Calculated properties

When Mo4GaSi7 (Pm) is calculated with r2SCAN meta-GGA, the net magnetic moment is 0.0 μB/atom.